First-principles data

[G0W0@ωB97X-D3(BJ)//ωB97X-D3(BJ)] gaseous InCl2(hfac), name: dichloro(hexafluoroacetylacetonato)indium (remark: not checked against measurements): binding energy of occupied level 26 (counted from the highest, with levels of like energy grouped) = 25.2 eV, binding energy of occupied level 27 (counted from the highest, with levels of like energy grouped) = 26.2 eV, binding energy of occupied level 28 (counted from the highest, with levels of like energy grouped) = 26.4 eV, binding energy of occupied level 29 (counted from the highest, with levels of like energy grouped) = 26.5 eV, binding energy of occupied level 30 (counted from the highest, with levels of like energy grouped) = 26.6 eV, binding energy of occupied level 31 (counted from the highest, with levels of like energy grouped) = 33.8 eV